Within LDA, trigonal Al3As2Sb (11-20) (P3m1, No. 156) (d_slab = 8.3 Å) (remark: doubtful: it includes the strain energy of another functional's geometry) is found to have a surface formation energy of 0.8 J m⁻².
tetragonal CoNiAl2 (110) (P4/mmm, No. 123) (d_slab = 6.0 Å) was studied in SevenNet-l3i5 (machine-learned potential), where its surface formation energy equals 1.6 J m⁻².
A (100) slab of umangite (Cu3Se2) (d_slab = 9.4 Å) was studied in PBEsol, where its surface formation energy equals 1.1 J m⁻².
trigonal ZnSiN2 (11-20) (P3m1, No. 156) (d_slab = 9.2 Å) was studied in PET-MAD-S 1.6 (machine-learned potential), where its surface formation energy equals 1.2 J m⁻².